r2SCAN gives Zn4PbTe2Se3 (space group Cm, #8) a ΔH_f of -0.6 eV atom⁻¹.
PBE0 gives AlIn5N6 (space group R3, #146) an atomic volume of 14 Å³/atom.
PET-OMAD-S (machine-learned potential) predicts that Lu3GeS2 (space group P-3m1, #164) has a G_H of 22.43 GPa, a Young's modulus (Voigt–Reuss–Hill average) of 60.50 GPa, a C11 of 95.68 GPa, a C12 of 40.03 GPa, a C13 of 62.69 GPa and a C33 of 80.10 GPa.
HSE06 predicts that Pd6InCd2MgSi2 (space group R3m, #160) has a theoretical VBM–CBM gap of 0.0 eV.
r2SCAN predicts that Cd4SnSe5 (space group I4/mmm) (+2% uniaxial strain along [110]) has a lowest Γ-point phonon frequency excluding acoustic modes (imaginary reported as negative) of 28.15 cm^-1.
GFN1-xTB (tight binding) gives ordered Sn0.5Si0.5 (space group F-43m, #216) an atomic volume of 27 Å³/atom.
MACE-MPA-0 (machine-learned potential) gives BeHg4Se4Te (space group Imm2, #44) an atomic volume of 29 Å³/atom.
HSE06 predicts that Bi4Sn2ZnHg (space group I-4, #82) has a D(E) averaged from about 0.2 eV below to about 0.2 eV above E_F of 0.044 states/eV per atom.
r2SCAN predicts that ordered In0.8Al0.2N (space group R3m, #160) (remark: without LO-TO splitting) has a top zone-centre optical mode of 761 cm^-1.
OFR2 predicts that HfTlS2Cl (space group P2_1/m, #11) (+3% uniaxial strain along [010]) has an atomic volume of 26 Å³/atom.
r2SCAN predicts that In2YCsI4Br2 (space group P1, #1) (+2% uniaxial strain along [001]) has an atomic volume of 47 Å³/atom.
HSE12s+SOC gives TaSi3CGe3 (space group R3m, #160) a D(E) averaged from about 0.2 eV below to about 0.2 eV above E_F of 0.177 states/eV per atom.